According to r2SCAN, In substituting for Ti in L12 TiPt3 [Pm-3m] (1 in 8) has a density of states within about 0.4 eV of the Fermi level of 0.463 states/eV per atom.
According to HSE06, substitutional manganese on the titanium site (Mn_Ti) in corundum-type O₃Ti₂ [R3̄c, no. 167] (substituted fraction x = 1/16) (remark: doubtful: the run may have ended in a false, metastable or unconverged electronic or spin state) has a net spin moment of the cell of 5 μB.
At the HISS level, a film, in (112̄0) orientation, of IrRhSi₂Zn₄ (roughly 8 Å in thickness, outermost Ir sites occupied by Pt) shows a density of states within about 0.2 eV of the Fermi level of 0.134 states/eV per atom.
According to HISS, the (1 0 0) PS₂Sc₄Si surface [I4̄m2, no. 119] (film 10.5 angstroms in thickness) has a calculated band gap of 0.00 eV.
According to PBEsol, Mn2Fe4GeGa [Amm2] has a magnetic moment of 1.24 μB/atom.
According to optPBE-vdW, B₄GaP₄Sb [I4̄, no. 82] (remark: doubtful: it includes the strain energy of another functional's geometry) has a formation energy of -0.17 eV/atom.
At the r2SCAN level, substitutional tungsten on the silicon site (W_Si) (site 4 of 8) in 24R-CSi (doped with 4.17% tungsten) shows a lattice constant a of 3.097 Å, a lattice constant c of 60.64 Å, a mean distance from the doped site to its 4 nearest neighbours of 2.045 Å and a change in volume per atom of 1.583 %.
According to r2SCAN, the (1 1 0) Co₈V surface [I4/mmm, no. 139] (film 15.7 angstroms in thickness) (remark: doubtful) has a density of states within about 0.2 eV of the Fermi level of 0.733 states/eV per atom, a spin polarisation near the Fermi level of -51.99 % and a largest spin moment on one atom of 1.885 μB.
At the PET-MAD-S 1.6+D3(BJ) (machine-learned potential) level, F₆Mg₂Sr [P3̄1m, no. 162] shows a lowest optical phonon at the zone centre (negative if imaginary) of 111.3 cm⁻¹.
At the r2SCAN+SOC level, the (11-20) surface of MgYPt2Si2 [P-3m1] (6.3 Å film) (remark: doubtful) shows a density of states within about 0.2 eV of the Fermi level of 0.573 states/eV per atom.
According to HSE06, a neutral cadmium interstitial (Cdᵢ) in Cd₃S₃SeZn [Amm2, no. 38] (32-atom supercell) has a calculated widest gap near the Fermi level of 0.862 eV and a calculated gap between filled and empty levels of 0.862 eV.
At the PET-OMat-S (machine-learned potential) level, substitutional magnesium on the zinc site (Mg_Zn) in Fe₄TiZn [F4̄3m, no. 216] (substituted fraction x = 1/4) shows a substitution energy of 0.08 eV.
According to PBEsol, a neutral vacancy on the oxygen sublattice (v_O) (site 1 of 4) in CrF₂O₈P₂V [P1̄, no. 2] (28-atom supercell) has a net spin moment of the cell of 8 μB and a largest spin moment on one atom of 2.398 μB.
According to DD-r2SCANH, substitutional palladium on the magnesium site (Pd_Mg) in layered hexagonal MgMoN₂ (substituted fraction x = 1/8) has a calculated widest gap near the Fermi level of 0.803 eV.
At the r2SCAN level, substitutional manganese on the titanium site (Mn_Ti) (site 2 of 2) in AgAl₃Ti₂ [P3m1, no. 156] (substituted fraction x = 1/8) shows a density of states within about 0.4 eV of the Fermi level of 0.612 states/eV per atom, a spin polarisation near the Fermi level of 4.29 %, a net spin moment of the cell of 3.563 μB and a largest spin moment on one atom of 3.760 μB.
According to MS-B86bl, a neutral vacancy on the zirconium sublattice (V_Zr) (site 2 of 3) in P₂Se₄Zr₅ [C2/m, no. 12] (33-atom host supercell, chemical potentials taken from the elemental phases) (remark: doubtful: it includes the strain energy of another functional's geometry) has a formation energy of 2.16 eV.
At the r2SCAN+D4 level, a boron atom occupying a zinc lattice site in Zn₂SiO₄ phase II (1 out of 12) (remark: doubtful) shows a substitution energy of 1.71 eV.
According to HSE06, Sr2CdBi2 [Cmc21] has a calculated band gap of 0.45 eV.
At the r2SCAN level, Al substituting for Ga (site 2 of 2) in MnGa2O4 [I-4] (1 in 10) shows a calculated widest gap near the Fermi level of 1.227 eV and a calculated gap between filled and empty levels of 1.227 eV.
At the r2SCAN+D3(BJ)-ATM level, Ag₄In₂Zn [C2/m, no. 12] shows a density of states within about 0.2 eV of the Fermi level of 0.285 states/eV per atom.
According to EV93, a neutral vacancy on the oxygen sublattice (v_O) (4-fold site) in NbO₄V [P6̄m2, no. 187] (24-atom supercell) has a density of states within about 0.4 eV of the Fermi level of 0.541 states/eV per atom, a spin polarisation near the Fermi level of 16.45 %, a net spin moment of the cell of 3.542 μB and a largest spin moment on one atom of 1.201 μB.
At the optPBE-vdW level, substitutional gold on the magnesium site (Au_Mg) in Ag₇Ba₂Mg [P4̄m2, no. 115] (substituted fraction x = 1/4) (remark: doubtful: it includes the strain energy of another functional's geometry) shows a substitution energy of -0.16 eV.
According to r2SCAN, substitutional ruthenium on the iridium site (Ru_Ir) (6-fold site) in Ir₃Ni₅Si₈ [Cm, no. 8] (substituted fraction x = 1/6) has a density of states within about 0.4 eV of the Fermi level of 0.211 states/eV per atom.
At the optB88-vdW level, a neutral vacancy on the tin sublattice (V_Sn) (site 2 of 2) in CdPb₃Sn₂Te₆ [Pm, no. 6] (24-atom supercell) shows a density of states within about 0.4 eV of the Fermi level of 0.281 states/eV per atom.
According to r2SCAN, substitutional phosphorus on the boron site (P_B) in AlB2-type B₂Zr (substituted fraction x = 1/16) has a lattice constant a of 3.192 Å, a lattice constant c of 3.591 Å, a mean distance from the doped site to its 3 nearest neighbours of 1.957 Å and a change in volume per atom of 2.687 %.
At the r2SCAN level, a freestanding sheet of MoO₄Zn shows a lattice constant a of 4.752 Å, a lattice constant b of 4.820 Å and a height between the outermost atoms of 4.433 Å.
At the HSE06 level, the (010) surface of Rh2O3 [Pbcn] (7.7 Å film) shows a calculated band gap of 0.62 eV. Measurements on bulk Rh2O3 (I, R-3c) find a band gap of 1.4 eV.
At the r2SCAN level, the (1 1 0) HfIrSn surface [F4̄3m, no. 216] (film 4.5 angstroms in thickness) shows a surface energy of 1.69 J/m2.
According to HSE06, a neutral O vacancy (site 3 of 5) in MgHf2O5 [Cmc21] (32-atom cell) has a calculated widest gap near the Fermi level of 3.168 eV and a calculated gap between filled and empty levels of 3.044 eV.
According to LDA, substitutional indium on the tungsten site (In_W) (6-fold site) in a sheet of STeW (substituted fraction x = 1/12) (remark: doubtful: it includes the strain energy of another functional's geometry) has a substitution energy of 3.35 eV.
At the HSE06 level, Cl substituting for Te in Nb3Te [Pm-3n] (1 in 16) shows a density of states within about 0.4 eV of the Fermi level of 0.423 states/eV per atom.
According to r2SCAN, substitutional beryllium on the germanium site (Be_Ge) (site 2 of 2) in B35 FeGe (substituted fraction x = 1/18) has a density of states within about 0.4 eV of the Fermi level of 0.536 states/eV per atom, a spin polarisation near the Fermi level of -5.00 %, a net spin moment of the cell of 39.24 μB and a largest spin moment on one atom of 2.376 μB.